At the r²SCAN ΔSCF on r²SCAN+rVV10 geometries level, a surface Ru atom (bonded to 9 Ru, and to C of the adsorbate; level with the adsorbate-free surface's top heavy atom; one of 2 alike) beside intact adsorbed C2H2 on uncovered (0001) face of ruthenium (adsorbed at an areal density of 0.99/nm²) shows a Ru 3d5/2 core-electron binding energy (CEBE) from EF on a scale anchored to one measured line of 279.75 eV, a Ru 3d5/2 core-level shift with respect to the substrate line of -0.25 eV, a Ru 3d5/2 initial-state shift vs. the substrate line of -0.16 eV and a Ru 3d5/2 core-level shift from the substrate line (final-state part only) of -0.09 eV.